First-principles data

1. restructured form of amorphous Al2O3 with F, recoil ejection of AlF from the surface, center-of-mass impulse on AlF along the outward normal, with its Al atom 1.40 Å below the highest atom and 3 Al-O bonds to the substrate, cell area 1.11 nm², T = 0 K: r2SCAN molecular dynamics (remark: not checked against measurements; a learned potential made the glass; the threshold for a recoil of one of its atoms alone could be quite different) threshold recoil energy 17.8 eV, ratio of threshold recoil energy to frozen-atom removal energy 1.64
2. clean (10-10) surface of GaN, recoil ejection of Ga from the surface, Ga recoil at polar 25° from the outward normal, random open azimuth, Ga 0.26 Å below the topmost atom with 3 bonds to surface N atoms, 0.99 nm² slab cell, 0 K: r2SCAN molecular dynamics (remark: not checked against measurements) threshold recoil energy 10.4 eV, ratio of threshold recoil energy to frozen-atom removal energy 1.16
3. AlN(0001) with every top Al capped, three quarters by NH2 and one quarter by NH3, recoil ejection of NH3 from the surface, 1.00 nm² cell, 0 K, initial velocity along the outward normal given to the whole NH3 unit, which is anchored by 1 N-Al bond and whose N sits 0.61 Å below the top atom: r2SCAN molecular dynamics (remark: not checked against measurements; may be off, as the trajectory didn't conserve energy well; the threshold for a recoil of one of its atoms alone could be quite different) threshold recoil energy 2.55 eV, ratio of threshold recoil energy to frozen-atom removal energy 1.04
4. rearranged form of amorphous HfO2 with F, then modified (O replaced by 2 F: 3.3 per nm²), recoil ejection of HfF from the surface, center-of-mass impulse on HfF along the outward normal, with its Hf atom 1.82 Å below the highest atom and 6 Hf-F bonds to the substrate, cell area 1.19 nm², T = 0 K: r2SCAN molecular dynamics (remark: not checked against measurements; it probably comes clear as an ion, and the cost of making it neutral is counted; may be off, as the trajectory didn't conserve energy well; a learned potential made the glass; the threshold for a recoil of one of its atoms alone could be quite different) ejection threshold energy, Hf leaving as HfF5 15.8 eV
5. fluorinated bixbyite In2O3(111) with 3.4 bridging F per nm², recoil ejection of F from the surface, kick 25° from the outward normal at a random open azimuth to the outermost F, which has 2 F-In bonds to the surface, 1.78 nm² cell at 0 K: r2SCAN molecular dynamics (remark: not checked against measurements; a weaker kick sends it skimming sideways, and might free it in the end) threshold recoil energy 6.36 eV, ratio of threshold recoil energy to frozen-atom removal energy 1.22
6. clean Cu(111) surface after addition of 6.1 S/nm², recoil ejection of S from the surface, PKA: outermost S with 3 S–Cu bonds to the surface, direction: outward normal, cell: 0.66 nm², temperature: 0 K: r2SCAN molecular dynamics (remark: this method missed its lab check on differences between elements' cohesive energies) threshold recoil energy 4.64 eV, ratio of threshold recoil energy to frozen-atom removal energy 1.08
7. Cl/Ge(100) at a coverage of 12.5 nm⁻² (substrate initially bare with p(2×2) buckled dimers), recoil ejection of GeCl2 from the surface, GeCl2 with 2 Ge-Ge bonds to the surface given a translational kick straight out along the normal, its Ge starting 1.46 Å under the highest atom, in a 1.28 nm² cell at 0 K: r2SCAN molecular dynamics (remark: this method missed its lab check on differences between elements' cohesive energies; may be off, as the trajectory didn't conserve energy well; the threshold for a recoil of one of its atoms alone could be quite different) threshold recoil energy 3.22 eV, ratio of threshold recoil energy to frozen-atom removal energy 1.41
8. bare monoclinic ZrO2(-111), recoil ejection of O from the surface, kick 25° from the outward normal at a random open azimuth to the O atom, which has 2 O-Zr bonds to the surface and is outermost, 1.33 nm² cell at 0 K: r2SCAN molecular dynamics (remark: not checked against measurements; a weaker kick sends it skimming sideways, and might free it in the end) threshold recoil energy 13.0 eV, ratio of threshold recoil energy to frozen-atom removal energy 1.38